DFT results

optB88-vdW gives ordered Hf0.5Zr0.5PtSe4 (space group C2/m) (remark: doubtful: the cell and its end members may not have kept one structure) an enthalpy of mixing ΔH_mix from the P2/m end members HfPtSe4 and ZrPtSe4 of -0.107 meV per atom.